| crystal | symmetry | case | functional | V/N [Å^3/atom] |
|---|---|---|---|---|
| CoPt4Ni3 | I4/mmm | at 1.5 GPa | PBEsol | 13 |
| C₇H₆FN₃O₄S₂ | P1, #1 | +1.2% (001) biaxial strain | rVV10 | 11 |